crystal & system & method & remark & C_Q(¹⁷O) [MHz] & EFG tensor asymmetry \\
\hline
amorphous InGaZnO$_{4}$ & O atom (of a hydroxyl; neighbours Ga at 1.88 Å (which has 4 O), Zn at 2.28 Å (5 O), In at 2.31 Å (3 O); H at 1.021 Å; 1.02 Å from the defect) at interstitial H (charge -1; as a hydroxyl; nearest metals Ga at 2.3 Å, Ga at 2.5 Å, Zn at 2.8 Å, In at 2.9 Å and In at 3.0 Å) & LAK on r2SCAN geometries & such values missed their lab check; a learned potential made the glass; it may ionize in a larger cell; metals trap two of the electrons, and in HSE06 such forms are almost never as stable as charge +1; includes a lasting rearrangement of the glass & -4.08 & 0.52 \\